Calculated properties

At the ωB97X-D3(BJ) level, gaseous Hf(CH3CH(CH3)O)3(OSiH3) shows a dipole moment of 3.07 D.
According to PBE0-D3(BJ), gaseous [Hf(SMe)4]2 has a dipole moment of 2.01 D, an E_HOMO of -6.63 eV, a computed HOMO–LUMO gap of 4.55 eV, a zero point energy of 824.3 kJ/mol, a standard-state entropy at 298 K of 901 J/(mol K) and a harmonic vibrational frequency of the most intense IR band of 344 1/cm.